Simulation summary

With HSE, we obtain for Al on Ti's site in rutile TiO2 in P42/mnm (charge +1, spin 1, about Cs symmetry, nucleus: Ti with 6 O at 1.84 to 2.15 Å, 2.15 Å from the atom with the most spin, mean of 2 alike) a principal ⁴⁷Ti hyperfine value (smallest in size) of 1.27 MHz, a principal ⁴⁷Ti hyperfine value (middle in size) of 1.45 MHz, a principal ⁴⁷Ti hyperfine value (largest in size) of 1.55 MHz and a core-polarization part of the isotropic ⁴⁷Ti hyperfine coupling of -0.47 MHz.